Calculated properties

crystal; space group; system; theory; remark; result
Ti3VS5Se3; P3m1; on the lattice of Mo3VS5Se3; PBE; -; "electronic DOS in a window of about ±0.4 eV centered on the Fermi energy 0.472 states/eV per atom; spin polarisation near the Fermi level -1.06 %; maximum spin magnetic moment on a single atom 0.961 μ_B"
Hf5TiN6; P4/mmm; -; WC; -; electronic DOS in a window of about ±0.4 eV centered on the Fermi energy 0.332 states/eV per atom
Hg2Mn2N; Cmmm; -; LDA; -; "electronic DOS in a window of about ±0.4 eV centered on the Fermi energy 0.690 states/eV per atom; maximum spin magnetic moment on a single atom 3.202 μ_B"
Mg14SnSb; Amm2; -; PBEsol; -; electronic DOS in a window of about ±0.4 eV centered on the Fermi energy 0.418 states/eV per atom
ordered W0.25Mo0.75N; P-1; -; r2SCAN; -; electronic DOS in a window of about ±0.4 eV centered on the Fermi energy 0.413 states/eV per atom
WGeC2; P3m1; -; r2SCAN+rVV10; -; electronic DOS in a window of about ±0.4 eV centered on the Fermi energy 0.320 states/eV per atom
Hf4Zr4C3N5; Cm; -; r2SCAN+SOC; -; electronic DOS in a window of about ±0.4 eV centered on the Fermi energy 0.249 states/eV per atom
NbWSe4; P-3m1; lattice fixed to that of NbWS4; rev-vdW-DF2; doubtful; electronic DOS in a window of about ±0.4 eV centered on the Fermi energy 0.402 states/eV per atom
ZrV6N7; R-3; -; rev-vdW-DF2; -; electronic DOS in a window of about ±0.4 eV centered on the Fermi energy 0.717 states/eV per atom
LaIBr; P63mc; -; PBE+D3(BJ); doubtful; electronic DOS in a window of about ±0.4 eV centered on the Fermi energy 0.876 states/eV per atom
CoAlNi; P3m1; -; PBEsol; -; "electronic DOS in a window of about ±0.4 eV centered on the Fermi energy 1.025 states/eV per atom; maximum spin magnetic moment on a single atom 0.978 μ_B"
NbRuS4; P21/c; pressure: 5 GPa; PBEsol; -; electronic DOS in a window of about ±0.4 eV centered on the Fermi energy 0.545 states/eV per atom